Calculated properties

Task: estimate the r²SCAN result for DyWB4 [Pbam] (remark: 4f levels left out).
Answer: pressure derivative of the band gap -6.0 meV/GPa, theoretical bandgap volume deformation potential αV 1.40 eV, theoretical volume deformation potential of the minimum direct band gap 0.65 eV and B 232 GPa

Q: What does r²SCAN+rVV10 give for C5H9Cl5MoNO2 [P2_1]?
A: The pressure derivative of the band gap is -17.8 meV/GPa, the theoretical bandgap volume deformation potential αV is 0.23 eV, the theoretical volume deformation potential of the minimum direct band gap is 0.69 eV, the d ln μ/d ln V of the magnetic moment μ is 0.00 and the B is 13.2 GPa.

Q: What does r²SCAN give for LiCrS2 [P-3m1]?
A: The pressure derivative of the band gap is -0.9 meV/GPa, the theoretical bandgap volume deformation potential αV is 0.06 eV, the theoretical volume deformation potential of the minimum direct band gap is 3.43 eV, the d ln μ/d ln V of the magnetic moment μ is 0.28 and the B is 64.7 GPa.

Task: estimate the r²SCAN+U result for ZnNiF4 [Cmmm].
Answer: pressure derivative of the band gap 10.3 meV/GPa, theoretical bandgap volume deformation potential αV -1.23 eV, theoretical volume deformation potential of the minimum direct band gap -1.23 eV, d ln μ/d ln V of the magnetic moment μ 0.01 and B 120 GPa

Task: estimate the r²SCAN result for Tb2ZrS5 [Pnma] (remark: 4f levels left out).
Answer: pressure derivative of the band gap -15.9 meV/GPa, theoretical bandgap volume deformation potential αV 1.43 eV, theoretical volume deformation potential of the minimum direct band gap 1.43 eV and B 90.3 GPa

Q: What does r²SCAN give for orthorhombic zinc monoarsenide?
A: The pressure derivative of the band gap is 8.8 meV/GPa, the theoretical bandgap volume deformation potential αV is -0.64 eV, the theoretical volume deformation potential of the minimum direct band gap is -3.22 eV and the B is 72.7 GPa.

Q: What does r²SCAN give for Ba8Bi4O17 [Cm]?
A: The pressure derivative of the band gap is -18.9 meV/GPa, the theoretical bandgap volume deformation potential αV is 1.36 eV, the theoretical volume deformation potential of the minimum direct band gap is 1.36 eV and the B is 72.1 GPa.

Task: estimate the r²SCAN result for CuGaCl4 [Pna2_1].
Answer: pressure derivative of the band gap 37.9 meV/GPa, theoretical bandgap volume deformation potential αV -0.33 eV, theoretical volume deformation potential of the minimum direct band gap -0.33 eV and B 8.8 GPa

Task: estimate the r²SCAN+rVV10 result for potassium lanthanum sulfide [R-3m].
Answer: pressure derivative of the band gap -38.3 meV/GPa, theoretical bandgap volume deformation potential αV 1.59 eV, theoretical volume deformation potential of the minimum direct band gap 1.95 eV and B 41.5 GPa

Task: estimate the r²SCAN+U result for CuNiRhF6 [P4_2nm].
Answer: pressure derivative of the band gap -22.6 meV/GPa, theoretical bandgap volume deformation potential αV 2.50 eV, theoretical volume deformation potential of the minimum direct band gap 0.62 eV, d ln μ/d ln V of the magnetic moment μ -1.63 and B 110 GPa

Q: What does r²SCAN+U give for Mn3FeCr2(PO4)6 [P1]?
A: The pressure derivative of the band gap is 0.3 meV/GPa, the theoretical bandgap volume deformation potential αV is -0.05 eV, the theoretical volume deformation potential of the minimum direct band gap is 0.24 eV, the d ln μ/d ln V of the magnetic moment μ is 0.21 and the B is 146 GPa.

Q: What does r²SCAN give for Mg3HfZr2N6 [C2/m]?
A: The pressure derivative of the band gap is -8.3 meV/GPa, the theoretical bandgap volume deformation potential αV is 1.58 eV, the theoretical volume deformation potential of the minimum direct band gap is 1.97 eV and the B is 191 GPa.

Task: estimate the r²SCAN result for europium hydride chloride [P4/nmm].
Answer: pressure derivative of the band gap -47.0 meV/GPa, theoretical bandgap volume deformation potential αV 2.12 eV, theoretical volume deformation potential of the minimum direct band gap 2.10 eV, d ln μ/d ln V of the magnetic moment μ 0.00 and B 45.2 GPa

Task: estimate the r²SCAN result for ZnGaF5 [Immm].
Answer: pressure derivative of the band gap 27.9 meV/GPa, theoretical bandgap volume deformation potential αV -2.97 eV, theoretical volume deformation potential of the minimum direct band gap -3.59 eV and B 106 GPa

Q: What does r²SCAN give for Na2S4O6·2H2O [C2]?
A: The pressure derivative of the band gap is -168 meV/GPa, the theoretical bandgap volume deformation potential αV is 2.75 eV, the theoretical volume deformation potential of the minimum direct band gap is 2.74 eV and the B is 16.4 GPa.

Task: estimate the r²SCAN+rVV10 result for InS [R-3m].
Answer: pressure derivative of the band gap -6.0 meV/GPa, theoretical bandgap volume deformation potential αV 0.17 eV, theoretical volume deformation potential of the minimum direct band gap 0.17 eV and B 29.1 GPa